Computed values

* hafnium dioxide (HfO2) in Pca2_1, Si_Hf–Si_Hf, charge +1, spin 1/2, about C1 symmetry, nucleus: Si with 4 O at 1.64 to 1.67 Å, part of the defect, 2.84 Å from the atom with the most spin: PBEsol on HSE06 geometries (remark: a lower, rearranged state exists; the electron may be partly the host's own; the isotropic part lacks core polarization) isotropic ²⁹Si hyperfine coupling a 4.30 MHz, axial ²⁹Si hyperfine coupling b (A∥ = a + 2b) -0.34 MHz
* conversion of surface-bound HCOOH to surface-bound HCOO and one H adatom on Ir(211) with acac preadsorbed at an areal density of 1.6 nm⁻², 1.82 nm² cell, acac: acetylacetonate: harmonic transition-state theory on RPBE//rev-vdW-DF2 (remark: the layer rearranges into a lower form than its reference; the layer has a lower arrangement that the search missed; counts from the reactant's rearranged layer; the top may be too high, as its layer is in a higher form than the reactant's; the search may have missed a lower arrangement of the layer) log10 of the forward rate constant in s⁻¹ (200 °C) 12.2, log10 of the forward rate constant in s⁻¹ (300 °C) 12.3, log10 of the forward rate constant in s⁻¹ (400 °C) 12.4, log10 of the backward rate constant in s⁻¹ (300 °C, per site at unit coverages) 1.5
* wurtzite GaN in P63mc, Mn on Ga's site next to interstitial F, charge -1, spin 2, about Cs symmetry, nucleus: N with 1 Mn at 1.95 Å and 3 Ga at 1.95 to 1.96 Å, 1.95 Å from the atom with the most spin: r2SCAN on HSE06 geometries quadrupole coupling eQVzz/h of ¹⁴N -0.35 MHz, net spin on the atom (in its Voronoi cell) 0.000 electrons
* Al2 As1 Sb1 in P-4m2, Si_Sb defect, atomically ordered alloy: DD-RSH-CAM (remark: spin-orbit coupling matters here, and is left out; may be too deep; this method missed its lab check) transition level above valence band (0/-1) 0.30 eV, transition level below conduction band (0/-1) 1.13 eV